Si(111) capped by a monolayer of H, one on each topmost Si, etch step (*Si)3SiH + HCl(g) → (*Si)3SiCl + H2(g) (HCl replacing H), 1.15 nm² surface cell | transition-state theory on HSE06-D3(BJ)//r2SCAN+rVV10 (remark: r2SCAN+rVV10 missed its lab check on barriers) | log10(rate/s⁻¹) per free site, from the gas at 1 Torr and 25 °C -17.5 | log10(rate/s⁻¹) per free site, from the gas at 1 Torr and 250 °C -8.6 | log10(rate/s⁻¹) per free site, from the gas at 1 Torr and 600 °C -3.8 | log10 of the kinetic constant in s⁻¹ for the adsorbed molecule passing over the barrier at 25 °C -11.2 | log10 of the kinetic constant in s⁻¹ for the adsorbed molecule passing over the barrier at 250 °C -1.4
otherwise H-covered Si(110), reaction Si2H6(g) → SiH3* + SiH3* (dissociative adsorption) at two bonded surface atoms (bare Ge and bare Ge), 1.25 nm² cell | transition-state theory on HSE06-D3(BJ)//r2SCAN+rVV10 with a ωB97M-V cluster correction (remark: r2SCAN+rVV10 missed its lab check on barriers) | log10(rate/s⁻¹) per free site from the gas at 1 Torr, 400 °C -1.8 | log10(rate/s⁻¹) per free site from the gas at 1 Torr, 600 °C -1.0 | log10(rate/s⁻¹) per free site from the gas at 1 Torr, 800 °C -0.5 | log10(rate/s⁻¹) per free site from the gas at 1 Torr, 1000 °C -0.1 | log10[k(400 °C)/s⁻¹], starting from the adsorbed state 5.2 | log10[k(600 °C)/s⁻¹], starting from the adsorbed state 6.6
SiO₂(0001) (α-quartz) with a surface hydroxyl density of 9.7 nm⁻² in the form of geminal silanols, etch step (*O)SiF3 + HF(g) → *OH + SiF4(g) (HF breaking the last Si-O back bond, with a neighbouring group of the surface as the proton's relay; once the site has reacted with 1 HF), 1.44 nm² surface cell | transition-state theory on RPBE//r2SCAN+rVV10 (remark: r2SCAN+rVV10 missed its lab check on barriers; a higher saddle may lie on the way) | log10(rate/s⁻¹) per free site, from the gas at 1 Torr and 25 °C -16.9 | log10(rate/s⁻¹) per free site, from the gas at 1 Torr and 250 °C -9.2 | log10(rate/s⁻¹) per free site, from the gas at 1 Torr and 600 °C -5.0 | log10 of the kinetic constant in s⁻¹ for the adsorbed molecule passing over the barrier at 25 °C -10.5 | log10 of the kinetic constant in s⁻¹ for the adsorbed molecule passing over the barrier at 250 °C -1.1
bare β-Si3N4(0001), etch step CH3Cl(g) → CH3 (on 1 N) + Cl (on 1 Si) (CH3Cl breaking its C-Cl bond), 1.50 nm² cell | transition-state theory on ωB97M-V//r2SCAN+rVV10 (remark: not checked against measurements; the surface is metastable, as it has a lower form) | log10(rate/s⁻¹) per free site, from the gas at 1 Torr and 250 °C 1.1 | log10(rate/s⁻¹) per free site, from the gas at 1 Torr and 600 °C 1.3 | log10 of the kinetic constant in s⁻¹ for the adsorbed molecule passing over the barrier at 25 °C -6.3 | log10 of the kinetic constant in s⁻¹ for the adsorbed molecule passing over the barrier at 250 °C 1.6 | log10 of the kinetic constant in s⁻¹ for the adsorbed molecule passing over the barrier at 600 °C 5.9
bare (1̄11) surface of monoclinic ZrO₂, etch step CH3Cl(g) → CH3 (on 1 O) + Cl (on 1 Zr) (CH3Cl breaking its C-Cl bond), 1.33 nm² surface cell | transition-state theory on ωB97M-V//r2SCAN+rVV10 (remark: not checked against measurements) | log10(rate/s⁻¹) per free site, from the gas at 1 Torr and 250 °C -6.4 | log10(rate/s⁻¹) per free site, from the gas at 1 Torr and 600 °C -3.0 | log10 of the kinetic constant in s⁻¹ for the adsorbed molecule passing over the barrier at 25 °C -13.8 | log10 of the kinetic constant in s⁻¹ for the adsorbed molecule passing over the barrier at 250 °C -2.4 | log10 of the kinetic constant in s⁻¹ for the adsorbed molecule passing over the barrier at 600 °C 3.7
bare amorphous HfO2, etch step *Hf + *OH + HCl(g) → *Hf-Cl + H2O(g) (HCl turning OH into H2O; once the site has reacted with 1 HCl), 1.19 nm² cell | transition-state theory on rev-vdW-DF2//r2SCAN+rVV10 (remark: not checked against measurements; a barrierless path may exist; one patch of a glass that a learned potential made; the products lie above the transition state) | log10(rate/s⁻¹) per free site, from the gas at 1 Torr and 25 °C 2.6 | log10(rate/s⁻¹) per free site, from the gas at 1 Torr and 250 °C 2.6 | log10(rate/s⁻¹) per free site, from the gas at 1 Torr and 600 °C 2.7 | log10 of the kinetic constant in s⁻¹ for the adsorbed molecule passing over the barrier at 25 °C 6.3 | log10 of the kinetic constant in s⁻¹ for the adsorbed molecule passing over the barrier at 250 °C 8.6 | log10 of the kinetic constant in s⁻¹ for the adsorbed molecule passing over the barrier at 600 °C 9.8
clean Ge(001)-2×1 at an in-plane strain of +1.5%, reaction Si2H6(g) → Si2H5* + H* (dissociative adsorption) at the two atoms of one dimer (bare Ge and bare Ge), 2.64 nm² surface cell | transition-state theory on RPBE//r2SCAN+rVV10 (remark: r2SCAN+rVV10 missed its lab check on barriers) | log10(rate/s⁻¹) per free site from the gas at 1 Torr, 300 °C -4.6 | log10(rate/s⁻¹) per free site from the gas at 1 Torr, 400 °C -3.7 | log10(rate/s⁻¹) per free site from the gas at 1 Torr, 500 °C -3.0
otherwise H-terminated 4H-SiC(0001) with bilayer steps, reaction H(g) + CH3* → CH2* + H2(g) (abstraction by a radical) at a surface C atom at a step's edge, H on an adjacent C, 2.62 nm² surface cell | transition-state theory on ωB97M-V//r2SCAN+rVV10 (remark: r2SCAN+rVV10 missed its lab check on barriers) | log10(rate/s⁻¹) per free site from the gas at 1 Torr, 1100 °C 3.9 | log10(rate/s⁻¹) per free site from the gas at 1 Torr, 1350 °C 4.2 | log10(rate/s⁻¹) per free site from the gas at 1 Torr, 1600 °C 4.4
H-covered GaN(000-1), reaction SiH4(g) + H* → SiH3* + H2(g) (exchange with a surface group; the molecule's H atom bonds to the surface group's H atom, and the rest of the molecule stays on the surface) at a surface N atom, H on three top atoms in four, 1.05 nm² cell | transition-state theory on RPBE//r2SCAN+rVV10 (remark: not checked against measurements) | log10(rate/s⁻¹) per free site from the gas at 1 Torr, 700 °C -2.9 | log10(rate/s⁻¹) per free site from the gas at 1 Torr, 900 °C -1.9 | log10(rate/s⁻¹) per free site from the gas at 1 Torr, 1100 °C -1.2
GaAs(110), with one OH on each top Ga and one H on each top As, etch step *Ga + *OH + HF(g) → *Ga-F + H2O(g) (HF turning OH into H2O), 1.35 nm² surface cell | transition-state theory on RPBE//r2SCAN+rVV10 (remark: not checked against measurements; the products lie above the transition state; the surface is metastable, as it has a lower form) | log10(rate/s⁻¹) per free site, from the gas at 1 Torr and 600 °C 1.1 | log10 of the kinetic constant in s⁻¹ for the adsorbed molecule passing over the barrier at 25 °C 3.0 | log10 of the kinetic constant in s⁻¹ for the adsorbed molecule passing over the barrier at 250 °C 6.9 | log10 of the kinetic constant in s⁻¹ for the adsorbed molecule passing over the barrier at 600 °C 8.9
InP(100)-(2×2), ending in P dimers with one H each, etch step *PH + HF(g) → F (on 2 In) + *PH-H (HF splitting its H-F bond), 1.39 nm² cell | transition-state theory on r2SCAN+rVV10 (remark: not checked against measurements) | log10(rate/s⁻¹) per free site, from the gas at 1 Torr and 25 °C -0.4 | log10(rate/s⁻¹) per free site, from the gas at 1 Torr and 250 °C 0.9 | log10(rate/s⁻¹) per free site, from the gas at 1 Torr and 600 °C 1.7 | log10 of the kinetic constant in s⁻¹ for the adsorbed molecule passing over the barrier at 25 °C 2.6 | log10 of the kinetic constant in s⁻¹ for the adsorbed molecule passing over the barrier at 250 °C 6.5 | log10 of the kinetic constant in s⁻¹ for the adsorbed molecule passing over the barrier at 600 °C 8.5